DFT results

Crystal, Symmetry, Functional, Result
Y6RhSe5, C2/m, r2SCAN, Bader volume averaged over Y sites 16.0 Å3; Bader volume averaged over Rh sites 34.8 Å3; Bader volume averaged over Se sites 32.3 Å3
rubidium uranium tin sulfide Rb2U3SnS8, "R3m, no. 160", r2SCAN+rVV10, Bader volume averaged over Rb sites 29.4 Å3; Bader volume averaged over U sites 19.9 Å3; Bader volume averaged over Sn sites 34.5 Å3; Bader volume averaged over S sites 34.3 Å3
palladium bismuth arsenide PdBiAs2, "C2/m, no. 12", r2SCAN, Bader volume averaged over Pd sites 19.9 Å3; Bader volume averaged over Bi sites 24.9 Å3; Bader volume averaged over As sites 22.0 Å3
intermetallic Ni2Pt3Ga3, "P6_3/mcm, no. 193", r2SCAN, Bader volume averaged over Ni sites 11.4 Å3; Bader volume averaged over Pt sites 18.2 Å3; Bader volume averaged over Ga sites 10.5 Å3
CaIn2As, Amm2, r2SCAN+rVV10, Bader volume averaged over Ca sites 14.7 Å3; Bader volume averaged over In sites 27.8 Å3; Bader volume averaged over As sites 32.5 Å3
Mg2Pd3Au3, Pmmm, r2SCAN, Bader volume averaged over Mg sites 5.5 Å3; Bader volume averaged over Pd sites 18.5 Å3; Bader volume averaged over Au sites 20.7 Å3
Mg(AsF6)2, "P-1, no. 2", r2SCAN+rVV10, Bader volume averaged over Mg sites 4.6 Å3; Bader volume averaged over As sites 5.1 Å3; Bader volume averaged over F sites 13.4 Å3
lanthanum platinum silver germanide La3Pt2Ag2Ge4, "Immm, no. 71", r2SCAN, Bader volume averaged over La sites 22.1 Å3; Bader volume averaged over Pt sites 26.8 Å3; Bader volume averaged over Ag sites 20.0 Å3; Bader volume averaged over Ge sites 20.9 Å3
sodium bismuth actinium fluoride Na2BiAcF8, "Pmmm, no. 47", r2SCAN, Bader volume averaged over Na sites 8.6 Å3; Bader volume averaged over Bi sites 16.6 Å3; Bader volume averaged over Ac sites 21.0 Å3; Bader volume averaged over F sites 15.7 Å3
intermetallic ScZr2In, "Cmcm, no. 63", r2SCAN, Bader volume averaged over Sc sites 13.5 Å3; Bader volume averaged over Zr sites 22.9 Å3; Bader volume averaged over In sites 31.0 Å3
Ca2CoSbO6, "P2_1/m, no. 11", r2SCAN+U, Bader volume averaged over Ca sites 11.3 Å3; Bader volume averaged over Co sites 7.8 Å3; Bader volume averaged over Sb sites 8.6 Å3; Bader volume averaged over O sites 12.8 Å3
calcium platinum nitride Ca4Pt2N, "I4/mmm, no. 139", r2SCAN, Bader volume averaged over Ca sites 14.0 Å3; Bader volume averaged over Pt sites 42.8 Å3; Bader volume averaged over N sites 17.5 Å3
Ba2CdPoO6, "Fm-3m, no. 225", r2SCAN, Bader volume averaged over Ba sites 23.6 Å3; Bader volume averaged over Cd sites 12.9 Å3; Bader volume averaged over Po sites 11.2 Å3; Bader volume averaged over O sites 14.1 Å3
hafnium ruthenium zinc germanide HfRu4Zn2Ge, "P4/mmm, no. 123", r2SCAN, Bader volume averaged over Hf sites 12.1 Å3; Bader volume averaged over Ru sites 16.8 Å3; Bader volume averaged over Zn sites 11.1 Å3; Bader volume averaged over Ge sites 12.7 Å3
Cs2SnICl3, "I4mm, no. 107", r2SCAN+rVV10, Bader volume averaged over Cs sites 40.6 Å3; Bader volume averaged over Sn sites 21.3 Å3; Bader volume averaged over I sites 58.6 Å3; Bader volume averaged over Cl sites 35.1 Å3
Ag2RuBr4F2, "C2/m, no. 12", r2SCAN+rVV10, Bader volume averaged over Ag sites 21.2 Å3; Bader volume averaged over Ru sites 12.4 Å3; Bader volume averaged over Br sites 28.3 Å3; Bader volume averaged over F sites 13.5 Å3
alpha-Mg2P2O7, -, r2SCAN, Bader volume averaged over Mg sites 4.9 Å3; Bader volume averaged over P sites 2.7 Å3; Bader volume averaged over O sites 14.9 Å3
lanthanum actinium nitride LaAc3N4, "Cmmm, no. 65", r2SCAN, Bader volume averaged over La sites 20.8 Å3; Bader volume averaged over Ac sites 23.3 Å3; Bader volume averaged over N sites 18.4 Å3
neodymium cobalt phosphide NdCo2P2, "I4/mmm, no. 139", r2SCAN, Bader volume averaged over Nd sites 17.8 Å3; Bader volume averaged over Co sites 11.3 Å3; Bader volume averaged over P sites 16.9 Å3
AlOF, "P4_12_12, no. 92", r2SCAN, Bader volume averaged over Al sites 3.3 Å3; Bader volume averaged over O sites 14.5 Å3; Bader volume averaged over F sites 12.5 Å3
GeNb2Te4, "P2_1/c, no. 14", r2SCAN+rVV10, Bader volume averaged over Ge sites 17.9 Å3; Bader volume averaged over Nb sites 14.8 Å3; Bader volume averaged over Te sites 34.3 Å3
TiCoIn, Cmcm, r2SCAN, Bader volume averaged over Ti sites 11.1 Å3; Bader volume averaged over Co sites 16.0 Å3; Bader volume averaged over In sites 23.6 Å3
iron titanium oxide Fe9Ti3O16, "Pnnm, no. 58", r2SCAN+U, Bader volume averaged over Fe sites 9.8 Å3; Bader volume averaged over Ti sites 6.8 Å3; Bader volume averaged over O sites 12.6 Å3
intermetallic TiTa4Nb3, "Pmmm, no. 47", r2SCAN, Bader volume averaged over Ti sites 11.6 Å3; Bader volume averaged over Ta sites 19.8 Å3; Bader volume averaged over Nb sites 17.4 Å3